Relaxed structures from a DFT study of the C11b MoSi2(110) / 1 atomic plane of rock-salt TiN(001) / C11b MoSi2(110) junction

They can include metastable forms and reference structures, such as a clean host or a free molecule. Learned potentials proposed many of the starting structures, and made any amorphous part.

One of the parted halves (30 Mo and 60 Si atoms), relaxed in r2SCAN with the first 36 atoms held:
90
Lattice="9.0158 0 0 -2.5246 11.8267 0 0 0 37" pbc="T T F"
Si 1.099 0.65 6.5
Si 5.607 0.65 6.5
Mo 3.336 1.971 6.5
Mo 7.844 1.971 6.5
Si 1.065 3.292 6.5
Si 5.573 3.292 6.5
Si 3.263 4.592 6.5
Si 7.771 4.592 6.5
Mo 0.992 5.913 6.5
Mo 5.5 5.913 6.5
Si -1.279 7.235 6.5
Si 3.229 7.235 6.5
Si 0.919 8.534 6.5
Si 5.426 8.534 6.5
Mo -1.353 9.856 6.5
Mo 3.155 9.856 6.5
Si 0.884 11.177 6.5
Si 5.392 11.177 6.5
Mo 0 0 8.764
Mo 4.508 0 8.764
Si 2.237 1.321 8.764
Si 6.745 1.321 8.764
Si -0.073 2.621 8.764
Si 4.435 2.621 8.764
Mo 2.164 3.942 8.764
Mo 6.672 3.942 8.764
Si -0.107 5.264 8.764
Si 4.401 5.264 8.764
Si 2.091 6.563 8.764
Si 6.598 6.563 8.764
Mo -0.18 7.884 8.764
Mo 4.327 7.884 8.764
Si 2.056 9.206 8.764
Si 6.564 9.206 8.764
Si -0.254 10.505 8.764
Si 4.254 10.505 8.764
Si 1.105 0.652 11.031
Si 5.613 0.652 11.031
Mo 3.336 1.971 11.016
Mo 7.844 1.971 11.016
Si 1.059 3.289 11.031
Si 5.567 3.289 11.031
Si 3.269 4.595 11.031
Si 7.776 4.595 11.031
Mo 0.992 5.913 11.016
Mo 5.5 5.913 11.016
Si -1.285 7.231 11.031
Si 3.223 7.231 11.031
Si 0.924 8.537 11.031
Si 5.432 8.537 11.031
Mo -1.352 9.855 11.016
Mo 3.155 9.855 11.016
Si 0.879 11.173 11.031
Si 5.387 11.173 11.031
Mo 0 -0.001 13.264
Mo 4.508 -0.001 13.264
Si 2.24 1.322 13.312
Si 6.748 1.322 13.312
Si -0.076 2.618 13.312
Si 4.432 2.618 13.312
Mo 2.164 3.941 13.264
Mo 6.672 3.941 13.264
Si -0.104 5.265 13.312
Si 4.404 5.265 13.312
Si 2.088 6.56 13.312
Si 6.596 6.56 13.312
Mo -0.18 7.884 13.264
Mo 4.328 7.884 13.264
Si 2.06 9.207 13.312
Si 6.568 9.207 13.312
Si -0.256 10.503 13.312
Si 4.252 10.503 13.312
Mo 3.336 1.97 15.463
Mo 7.844 1.97 15.463
Mo 0.992 5.912 15.463
Mo 5.5 5.912 15.463
Mo -1.352 9.855 15.463
Mo 3.156 9.854 15.463
Si 1.074 0.633 15.551
Si 5.582 0.633 15.551
Si 1.091 3.307 15.55
Si 5.598 3.307 15.55
Si 3.238 4.576 15.55
Si 7.746 4.575 15.55
Si -1.254 7.249 15.551
Si 3.254 7.249 15.551
Si 0.894 8.518 15.551
Si 5.402 8.517 15.55
Si 0.91 11.192 15.551
Si 5.418 11.192 15.551

One of the parted halves (30 Mo, 12 N, 60 Si and 12 Ti atoms), relaxed in r2SCAN with the first 36 atoms held:
114
Lattice="9.0158 0 0 -2.5246 11.8267 0 0 0 37" pbc="T T F"
Si 4.342 0.104 27.291
Si 8.85 0.104 27.291
Si 2.032 1.404 27.291
Si 6.54 1.404 27.291
Mo -0.239 2.725 27.291
Mo 4.269 2.725 27.291
Si 1.998 4.047 27.291
Si 6.506 4.047 27.291
Si -0.312 5.346 27.291
Si 4.196 5.346 27.291
Mo 1.925 6.668 27.291
Mo 6.433 6.668 27.291
Si -0.346 7.989 27.291
Si 4.162 7.989 27.291
Si 1.852 9.289 27.291
Si 6.36 9.289 27.291
Mo -0.419 10.61 27.291
Mo 4.089 10.61 27.291
Mo 0.933 0.754 29.555
Mo 5.441 0.754 29.555
Si 3.17 2.076 29.555
Si 7.678 2.076 29.555
Si 0.86 3.375 29.555
Si 5.368 3.375 29.555
Mo 3.097 4.697 29.555
Mo 7.605 4.697 29.555
Si 0.826 6.018 29.555
Si 5.334 6.018 29.555
Si -1.484 7.317 29.555
Si 3.024 7.317 29.555
Mo 0.753 8.639 29.555
Mo 5.261 8.639 29.555
Si -1.518 9.96 29.555
Si 2.99 9.96 29.555
Si 0.68 11.26 29.555
Si 5.188 11.26 29.555
N 7.224 2.138 17.71
N 4.205 2.153 17.734
N -1.532 8.128 17.679
N 1.136 4.981 17.757
N 1.658 10.926 17.75
Ti 5.632 0.646 17.944
Ti 8.558 0.805 17.869
Ti 6.093 9.501 18.016
N 4.723 11.084 17.999
N 1.154 1.892 18.079
Ti -0.348 3.636 18.114
N 1.423 8.066 18.149
Ti 0.127 9.587 18.08
Ti 2.581 3.431 18.236
Ti 5.503 3.657 18.195
N 7.246 5.041 18.18
N 4.635 8.183 18.215
N 4.019 4.982 18.263
Ti 2.496 6.289 18.272
Ti -0.22 6.586 18.315
Ti 6.113 6.741 18.321
Ti 2.999 9.372 18.255
Ti 2.917 0.659 18.387
N -1.413 10.93 18.659
Si 4.958 11.262 19.971
Mo 0.84 0.797 20.241
Si -1.538 9.99 20.329
Si 3.198 2.069 20.521
Si 7.631 2.073 20.456
Si 0.874 3.45 20.526
Mo 7.602 4.7 20.465
Si 0.937 5.945 20.52
Si -1.489 7.39 20.48
Mo 0.817 8.591 20.482
Mo 5.266 8.616 20.467
Si 0.806 11.152 20.518
Si 5.445 3.288 20.628
Mo 3.202 4.703 20.555
Si 2.971 10.01 20.646
Mo 5.423 0.746 20.663
Si 5.35 6.026 20.692
Si 3.093 7.286 20.691
Si 8.828 0.105 22.674
Si 1.997 1.384 22.691
Mo -0.234 2.737 22.736
Si -0.342 7.992 22.74
Si 6.347 9.332 22.719
Mo -0.442 10.611 22.701
Si 4.317 0.093 22.787
Si 6.574 1.378 22.77
Mo 4.243 2.728 22.772
Si 2.005 4.027 22.776
Si 6.524 4.045 22.767
Si 4.214 5.334 22.829
Si -0.3 5.356 22.753
Mo 1.936 6.644 22.786
Mo 6.463 6.686 22.777
Si 4.184 8.012 22.81
Si 1.848 9.277 22.776
Mo 4.081 10.592 22.814
Mo 0.926 0.751 25.005
Mo 5.435 0.76 25.03
Si 3.16 2.065 25.025
Si 7.677 2.072 25.028
Si 0.859 3.369 25.025
Si 5.373 3.365 25.04
Mo 3.097 4.695 25.039
Mo 7.61 4.696 25.023
Si 0.824 6.012 25.047
Si 5.343 6.02 25.047
Si -1.473 7.33 25.044
Si 3.03 7.317 25.049
Mo 0.751 8.642 25.021
Mo 5.279 8.632 25.033
Si -1.522 9.962 25.014
Si 2.994 9.966 25.018
Si 0.666 11.26 25.018
Si 5.196 11.265 25.031
